Calculated properties

DFT-PBEsol gives Tl2Ga2AlAs5 (space group R3m) (on the lattice of Tl2Ga2AlSb5) a near-Fermi-level density of states (DOS, window half-width ≈ 0.2 eV) of 0.092 states/eV per atom. r2SCAN+D3(BJ) gives Hf2NbSe2Te4 (space group P3m1) (+1% uniaxial strain along [11-20]) a near-Fermi-level density of states (DOS, window half-width ≈ 0.2 eV) of 0.373 states/eV per atom, an E(ε) − E(0) of 0.652 meV/atom and a tension-positive uniaxial stress of 0.811 GPa. DFT-PBEsol gives Mo<sub>3</sub>V<sub>4</sub>W (space group Fmmm) a near-Fermi-level density of states (DOS, window half-width ≈ 0.2 eV) of 0.886 states/eV per atom. SCAN predicts that Cu3Au-type Pt<sub>3</sub>Sn (under biaxial strain of +1% in the (111) plane, other dimensions fixed) has a near-Fermi-level density of states (DOS, window half-width ≈ 0.2 eV) of 0.300 states/eV per atom, an avg. Fermi velocity v<sub>F</sub> of 3.351 10⁵ m/s, an E(ε) − E(0) of 4.843 meV/atom and an average in-plane normal stress (+ tensile, − compressive) of 4.943 GPa. TM predicts that Ti<sub>3</sub>Zn (space group P6<sub>3</sub>/mmc) has a near-Fermi-level density of states (DOS, window half-width ≈ 0.2 eV) of 1.426 states/eV per atom. DFT-PBEsol predicts that Ga<sub>2</sub>Ir (space group Immm) has a near-Fermi-level density of states (DOS, window half-width ≈ 0.2 eV) of 0.240 states/eV per atom, an avg. Fermi velocity v<sub>F</sub> of 6.905 10⁵ m/s, an isotropic shear modulus μ (Hill approximation) of 92.74 GPa, a Young's modulus (Voigt–Reuss–Hill average) of 239.1 GPa, a Drude plasma energy ħω_p averaged over directions of 4.962 eV and a (ρλ)_avg over directions of 16.18 10⁻¹⁶ Ω m². DFT (LDA) gives MoRu (space group Pmma) a near-Fermi-level density of states (DOS, window half-width ≈ 0.2 eV) of 1.202 states/eV per atom. rev-vdW-DF2 predicts that WPd2 (space group Immm) has a near-Fermi-level density of states (DOS, window half-width ≈ 0.2 eV) of 0.576 states/eV per atom and an avg. Fermi velocity v<sub>F</sub> of 4.936 10⁵ m/s.